Computed values

* Zr(NMe2)4 adsorbed on Si(110), with one H on each top Si atom, not dissociated, surface concentration 0.80E14 cm-2: RPBE-D3//r²SCAN+rVV10 (remark: not checked against measurements) adsorption energy (negative if bound) -0.60 eV
* amorphous phase of InGaZnO₄ (3 K/ps quench), O atom (bonded to 3 In and 1 Ga at 1.90 to 2.23 Å), melt-quench model no. 1, without defects: r²SCAN (remark: such values missed their lab check; a learned potential made the glass; the sign means little, as η is near 1) quadrupole coupling C_Q of ¹⁷O -3.01 MHz, field-gradient asymmetry η 0.96
* amorphous SiO₂ surface with 4.1 OH nm⁻², etch step (*O)3Si(OH) + HCl(g) → (*O)3SiCl + H2O(g) (HCl replacing OH), one Si at the site coordinated before the step to O at 1.60, 1.63, 1.64 and 1.64 Å, 1.45 nm² simulation cell: rev-vdW-DF2//r²SCAN+rVV10 (remark: r2SCAN+rVV10 missed its lab check on barriers; one patch of a glass that a learned potential made; one site of one small amorphous model; the surface is metastable, as it has a lower form) activation barrier (from the adsorbed state) 1.07 eV, transition-state energy (relative to the separated reactants) 0.74 eV, reverse barrier (from the adsorbed products) 0.60 eV
* Ru(EtCp)2 adsorbed on Ru(0001) precovered with 7.5 NH per nm², 1.59 nm² cell: optB88-vdW//rev-vdW-DF2 (remark: the same calculation in rev-vdW-DF2 missed its lab check on clean surfaces; it binds differently on the clean surface) change in adsorption energy from the clean surface (positive if weaker) 0.12 eV